Q: What does r2SCAN+SOC give for monoclinic Nb<sub>4</sub>TaSr<sub>2</sub>CO<sub>8</sub> [C2, no. 5] (far pair)?
A: The near-Fermi-level density of states (DOS, window half-width ≈ 0.4 eV) is 0.174 states/eV per atom.

Q: What does r2SCAN+D3(BJ)-ATM give for a Ta<sub>Y</sub> center in cubic AlY<sub>3</sub>O [Pm-3m, no. 221] (1 in 24)?
A: The near-Fermi-level density of states (DOS, window half-width ≈ 0.4 eV) is 0.545 states/eV per atom.

Task: estimate the PET-OMat-S+D3(BJ) (machine-learned potential) result for a Pt<sub>Si</sub> center in tetragonal zinc orthosilicate [I-42d, no. 122] (1 in 4).
Answer: substitution energy E<sub>sub</sub> 10.9 eV

Task: estimate the HSE06 result for the (001) surface of monoclinic ZrCu<sub>2</sub>Na<sub>2</sub>S<sub>4</sub> [C2/m, no. 12] (19.5 Å film).
Answer: surface formation energy 0.3 J m-2

Task: estimate the HSEsol result for tetragonal Ga<sub>7</sub>PdY<sub>2</sub> [P4mm, no. 99].
Answer: near-Fermi-level density of states (DOS, window half-width ≈ 0.4 eV) 0.237 states/eV per atom

Q: What does mBEEF give for the (11-20) surface of CdZn4S2Se3 [R3m] (4.0 Å film)?
A: The electron affinity is 3.5 eV.

Q: What does r²SCAN give for a neutral Sb<sub>Pd</sub> center (site 1 of 4) in tetragonal Pd<sub>9</sub>Nb<sub>2</sub>Sb [P4/mmm, no. 123] (24-atom cell)?
A: The near-Fermi-level density of states (DOS, window half-width ≈ 0.4 eV) is 0.631 states/eV per atom.

Task: estimate the HSEsol result for a (001) film of ScTiSi (about 7 Å thick (on the ordered crystal's own axes), with Zr for the outermost Sc).
Answer: workfunction 3.3 eV